crystal & symmetry & system & theory & As off-site displacement Δr [Å] \\
\hline
ZnInGaO$_4$ & R3m & As replacing O (As$_{\mathrm{O}}$), ordered model, (1 Ga + 3 Zn)-coordinated O site, neutral, 1 unpaired electron & r²SCAN & 0.25 \\